AM05 predicts that the (110) surface of LiBi [P4/mmm] (18.8 Å film) (remark: doubtful: the k-mesh, or the interpolation on it, may be too coarse) has a work function φ of 3.63 eV.
GGA-PBEsol gives a neutral Ca vacancy in CaCuO2 [P4/mmm] (32-atom cell) a mean density of states in a window of roughly ±0.4 eV centred on E_F of 0.319 states/eV per atom.
MS2 gives a sheet of ZrSnS2Se2 a calculated electronic band gap of 0.16 eV.
DFT-LDA predicts that sodium indium cobalt oxide (Na₃InCo₂O₆) [C2/m] has a mixing energy relative to NaCoO₂ and NaInO₂ in the R-3m structure of 67.16 meV atom⁻¹.